Computed values

Q: What does PBE0-D3(BJ) on r²SCAN+rVV10 geometries give for the reaction Hf-O + H2O → Hf-OH + H-O of one molecule with one Hf-O bond in glassy HfSiO<sub>4</sub> (one 2.01 Å bond chosen for a low-energy saddle point, first coordination shell 6 O around the attacked Hf and 1 Si + 1 Hf around the leaving O, whose bond angle is 103°) (remark: barely checked against measurements; a learned potential made the glass; other bonds change too; probably about 0.2 eV too low, to judge by coupled cluster on molecules; the search is unsure in glasses with a metal; the attacked bond doesn't fully break)?
A: The relative TS energy ΔE<sub>TS</sub> (w.r.t. the gas-phase reactant and guest-free glass) is -0.62 eV.

Task: estimate the optB88-vdW//r²SCAN+rVV10 result for the reaction Hf(MeCp)2Me(OMe) → Hf(MeCp)2(OMe)* + Me* (Hf(MeCp)2Me(OMe) = methoxo(methyl)bis(methylcyclopentadienyl)hafnium) at a full inhibitor layer of acetic acid (bound by AcOH → C2H3O2* + ½ H2; 6.7 per nm²) on Cu(111) (clean surface) (surface cell area 1.48 nm²) (remark: not checked against measurements; a higher saddle may lie on the way; a lower path may exist; an unconfirmed saddle; its electronic state is in doubt; the inhibitors move aside, over an unknown barrier).
Answer: energy of the transition state with respect to the separated reactants 1.97 eV, barrier height measured from the adsorbed state 2.77 eV and ΔE<sub>TS</sub>, inhibited minus uninhibited surface, each at its best site 2.37 eV

Task: estimate the ωB97M-V//r²SCAN+rVV10 result for the reaction O-H* + HfI4 → O-HfI3* + HI at a full inhibitor layer of aniline (bound by aniline + OH* → C6H6N* + H2O; 4.2 per nm²), less one molecule per cell, on amorphous HfO<sub>2</sub> with 6.7 OH/nm² (surface cell area 1.19 nm²) (remark: not checked against measurements; one patch of a glass that a learned potential made).
Answer: energy of the transition state with respect to the separated reactants -0.19 eV, barrier height measured from the adsorbed state 0.72 eV, ΔE<sub>TS</sub>, inhibited minus uninhibited surface, each at its best site 2.07 eV, E(adsorbed products) − E(separated reactants) -0.95 eV and ΔE<sub>rxn</sub> (separated reactants → separated products) -1.57 eV

Q: What does HSE06-D3(BJ)//r²SCAN+rVV10 give for the reaction Mo(CO)6 → Mo(CO)5* + CO at a full inhibitor layer of trimethoxy(propyl)silane (bound by Si(nPr)(OMe)3 + H* → SiC5H13O2* + CH4O; 2.8 per nm²), less one molecule per cell, on amorphous SiO<sub>2</sub> with 4.1 OH/nm² (surface cell area 1.45 nm²) (remark: not checked against measurements; one patch of a glass that a learned potential made; the slab has a lower form)?
A: The energy of the transition state with respect to the separated reactants is 0.53 eV, the barrier height measured from the adsorbed state is 1.28 eV, the ΔE<sub>TS</sub>, inhibited minus uninhibited surface, each at its best site is 0.28 eV, the E(adsorbed products) − E(separated reactants) is 0.15 eV and the ΔE<sub>rxn</sub> (separated reactants → separated products) is 0.16 eV.

Task: estimate the optB88-vdW//r²SCAN+rVV10 result for the reaction [C4H8O]* + Mo(PhEt)2 → [C4H8O]Mo(PhEt)* + PhEt (Mo(PhEt)2 = bis(ethylbenzene)molybdenum) at a full inhibitor layer of butanal (bound by butanal → C4H8O*; 0.9 per nm²) on a-Si<sub>3</sub>N<sub>4</sub> surface bearing 4.3 NH<sub>2</sub> groups and 4.3 NH groups per nm² (surface cell area 1.16 nm²) (remark: not checked against measurements; from a constrained structure, not a true saddle; its edge-sharing tetrahedra may be unusually reactive; one patch of a glass that a learned potential made; the slab has a lower form).
Answer: energy of the transition state with respect to the separated reactants 0.68 eV

Task: estimate the r²SCAN+rVV10 result for the reaction Ru(chd)(CO)3 → Ru(chd)(CO)2* + CO* (Ru(chd)(CO)3 = tricarbonyl(1,3-cyclohexadiene)ruthenium) at a full inhibitor layer of butanal (bound by butanal → C4H7O* + ½ H2; 3.8 per nm²), less one molecule per cell, on Ru(0001) (clean surface) (surface cell area 1.57 nm²) (remark: not checked against measurements; the inhibitors move aside, over an unknown barrier; the top may be a constrained point on the way into the layer).
Answer: energy of the transition state with respect to the separated reactants -0.22 eV and ΔE<sub>TS</sub>, inhibited minus uninhibited surface, each at its best site 3.84 eV

Q: What does rev-vdW-DF2 on r²SCAN+rVV10 geometries give for the reaction Si-O + H2O → Si-OH + H-O of one molecule with one Si-O bond in non-crystalline SiO<sub>2</sub> with 1 mol of OH per 6 mol of Si (simulation cell Si<sub>36</sub>O<sub>75</sub>H<sub>6</sub>) (at a typical Si–O–Si linkage of 131°, breaking bond 1.62 Å, target Si bonded to 4 O, leaving O to 2 Si) (remark: barely checked against measurements; the glass is a bond-switching model; probably about 0.2 eV too low, to judge by coupled cluster on molecules)?
A: The relative TS energy ΔE<sub>TS</sub> (w.r.t. the gas-phase reactant and guest-free glass) is 1.15 eV and the ΔE‡ relative to the molecule's lowest minimum beside the bond is 1.41 eV.

Task: estimate the optB88-vdW//r²SCAN+rVV10 result for the reaction MoO2Cl2 → MoO2Cl* + Cl* at a full inhibitor layer of acetic acid (bound by AcOH + OH* → C2H3O2* + H2O; 5.7 per nm²) on native oxide of Co metal (wurtzite CoO(0001) model, 5.7 bridging OH groups per nm²) (surface cell area 1.40 nm²) (remark: not checked against measurements; from a constrained structure, not a true saddle; this method nearly closes the oxide's gap).
Answer: energy of the transition state with respect to the separated reactants 0.93 eV and ΔE<sub>TS</sub>, inhibited minus uninhibited surface, each at its best site 3.21 eV

Q: What does PBE0-D3(BJ) on r²SCAN+rVV10 geometries give for the reaction Si-Si + H2 → Si-H + H-Si of one molecule with one Si-Si bond in a-SiC:H (42 at.% H, Si<sub>40</sub>C<sub>44</sub>H<sub>60</sub>) (at a 2.41 Å bond chosen as representative, where the Si under attack is bound to 3 C and 1 Si and the departing Si to 3 C and 1 Si, the latter's back bonds at 100°, 104° and 118° to the bond) (remark: barely checked against measurements; the glass is a bond-switching model; other bonds change too; probably about 0.2 eV too low, to judge by coupled cluster on molecules; the highest of 4 saddles; the search may have missed a lower form)?
A: The relative TS energy ΔE<sub>TS</sub> (w.r.t. the gas-phase reactant and guest-free glass) is 4.05 eV.

Task: estimate the rev-vdW-DF2//r²SCAN+rVV10 result for the reaction [C5H4N]* + HfCl4 → Cl* + [C5H4N]HfCl3* at a full inhibitor layer of pyridine (bound by pyridine → C5H4N* + H*; 3.8 per nm²), less one molecule per cell, on clean C54-TiSi<sub>2</sub>(001) (surface cell area 1.57 nm²) (remark: not checked against measurements; the slab has a lower form; the top may be a constrained point on the way into the layer).
Answer: energy of the transition state with respect to the separated reactants 0.02 eV

Q: What does rev-vdW-DF2 on r²SCAN+rVV10 geometries give for the reaction Si-C + NH3 → Si-NH2 + H-C of one molecule with one Si-C bond in organosilicate glass (SiCOH) with 25% of its bridges as Si-CH<sub>2</sub>-Si (Si<sub>32</sub>C<sub>16</sub>O<sub>48</sub>H<sub>32</sub> model) (attack on Si bonded to 2 O and 2 C, cleaving one typical 1.85 Å bond to C that carries 2 H and 2 Si, at 110°, 110° and 111° to that bond) (remark: barely checked against measurements; the glass is a bond-switching model; probably about 0.2 eV too low, to judge by coupled cluster on molecules)?
A: The relative TS energy ΔE<sub>TS</sub> (w.r.t. the gas-phase reactant and guest-free glass) is 2.21 eV and the ΔE‡ relative to the molecule's lowest minimum beside the bond is 2.71 eV.

Q: What does r²SCAN+rVV10 give for the reaction RuO4 → RuO3* + O* at a full inhibitor layer of CF3COOH (bound by CF3COOH → C2O2F3* + ½ H2; 5.6 per nm²) on clean TiN(100) (surface cell area 1.78 nm²) (remark: not checked against measurements; other bonds change too; the inhibitors move aside, over an unknown barrier; the top may be a constrained point on the way into the layer)?
A: The energy of the transition state with respect to the separated reactants is 1.11 eV and the ΔE<sub>TS</sub>, inhibited minus uninhibited surface, each at its best site is 8.09 eV.

Q: What does rev-vdW-DF2//r²SCAN+rVV10 give for the reaction HfCl4 → HfCl3* + Cl* at a full inhibitor layer of ethanethiol (bound by EtSH → C2H5S* + ½ H2; 6.1 per nm²), less one molecule per cell, on W(110) (clean surface) (surface cell area 1.48 nm²) (remark: not checked against measurements; from a constrained structure, not a true saddle; the top may be a constrained point on the way into the layer)?
A: The energy of the transition state with respect to the separated reactants is -0.04 eV and the ΔE<sub>TS</sub>, inhibited minus uninhibited surface, each at its best site is 2.58 eV.

Q: What does rev-vdW-DF2//r²SCAN+rVV10 give for the reaction O-H* + Hf(NMe2)4 → O-Hf(NMe2)3* + HNMe2 (Hf(NMe2)4 = tetrakis(dimethylamido)hafnium) at a full inhibitor layer of trimethoxy(propyl)silane (bound by Si(nPr)(OMe)3 + H* → SiC5H13O2* + CH4O; 2.3 per nm²), less one molecule per cell, on hydroxylated monoclinic ZrO2(-111), with 4.5 bridging OH per nm² (1.33 nm² cell) (remark: not checked against measurements)?
A: The energy of the transition state with respect to the separated reactants is -1.39 eV, the barrier height measured from the adsorbed state is 0.24 eV, the ΔE<sub>TS</sub>, inhibited minus uninhibited surface, each at its best site is 0.50 eV, the E(adsorbed products) − E(separated reactants) is -2.15 eV and the ΔE<sub>rxn</sub> (separated reactants → separated products) is -2.39 eV.

Q: What does r²SCAN+rVV10 give for the reaction Si-H + H2O → Si-OH + H2 of one molecule with one Si-H bond in hydrogenated a-Si containing 10 atomic percent hydrogen (represented by H<sub>12</sub>Si<sub>108</sub>) (lowest value found among bonds of this type) (remark: barely checked against measurements; a learned potential made the glass; some cells of the glass have a lower form; probably about 0.2 eV too low, to judge by coupled cluster on molecules)?
A: The relative TS energy ΔE<sub>TS</sub> (w.r.t. the gas-phase reactant and guest-free glass) is 1.11 eV.

Q: What does PBE0-D3(BJ) on r²SCAN+rVV10 geometries give for the reaction Al-N + H2 → Al-H + H-N of one molecule with one Al-N bond in glassy AlN (one reaction site selected for a low transition state, bond length 2.04 Å, 4 N on the attacked Al, 4 Al on the leaving N, angles to that bond at N of 87°, 114° and 116°) (remark: barely checked against measurements; a learned potential made the glass; probably about 0.2 eV too low, to judge by coupled cluster on molecules; the search is unsure in glasses with a metal)?
A: The relative TS energy ΔE<sub>TS</sub> (w.r.t. the gas-phase reactant and guest-free glass) is 0.60 eV and the ΔE‡ relative to the molecule's lowest minimum beside the bond is 0.34 eV.